First-principles data

formula & space group & system & functional & d$_{NN}$(He), bulk, q = 0 [Å] & Löwdin charge of He in the bulk, charge state 0 [e] & relaxation volume Ω$_{rel}$ in the bulk for charge state 0 [Å^3] \\
\hline
Si & Fd$\bar{3}$m, No. 227 & interstitial He at the Frank partial of interstitial type, Burgers vector 1/3⟨111⟩, line along ⟨110⟩, fault plane (111), core structure: 5/7 ring, with every atom fourfold, one defect per 15.4 Å of line & r2SCAN & 2.40 & 0.06 & 4.4 \\
C & Fd$\bar{3}$m, No. 227 & interstitial He at the 90° Shockley partial, Burgers vector 1/6⟨112⟩, line along ⟨110⟩, glide plane (111), core structure: glide set, with the double-period reconstruction, one defect per 10.1 Å of line & r2SCAN & 1.60 & 0.12 & 4.3 \\